At the transition-state theory on r²SCAN+rVV10 level, the etch step (*O)2SiF(OH) + HF(g) + HF(g) → (*O)2SiF2 + HF(g) + H2O(g) (HF replacing OH, with a second HF as the proton's relay) on amorphous SiO<sub>2</sub> with an OH coverage of 4.1 nm⁻² (starting geometry around one Si atom: Si-F bond of 1.59 Å, Si-O bonds of 1.59, 1.61 and 1.63 Å, in a cell of 1.45 nm²) (remark: this method missed its lab check on barriers; one patch of a glass that a learned potential made; one site of one small amorphous model; the products lie above the transition state; the reference surface relaxed to a lower form; the surface is metastable, as it has a lower form) shows a log10 of the rate constant of crossing the barrier in s⁻¹ (from the adsorbed state, 25 °C) of 2.2, a log10 of the rate constant of crossing the barrier in s⁻¹ (from the adsorbed state, 250 °C) of 6.2 and a log10 of the rate constant of crossing the barrier in s⁻¹ (from the adsorbed state, 600 °C) of 8.4.

At the transition-state theory on rev-vdW-DF2//r²SCAN+rVV10 level, the etch step (*Si)(*SiH)SiF2 + HF(g) + H2O(g) → (*Si)SiF3 + *SiH2 + H2O(g) (HF breaking the Si-Si chain bond, with H2O as the proton's relay; once the site has reacted with 1 HF) on H-covered Si(110) with one adatom bound to each topmost Si (A<sub>cell</sub> = 1.25 nm²) (remark: r2SCAN+rVV10 missed its lab check on barriers; a lower path may exist) shows a log10 of the rate constant of crossing the barrier in s⁻¹ (from the adsorbed state, 25 °C) of -8.5, a log10 of the rate constant of crossing the barrier in s⁻¹ (from the adsorbed state, 250 °C) of -0.2 and a log10 of the rate constant of crossing the barrier in s⁻¹ (from the adsorbed state, 600 °C) of 4.1.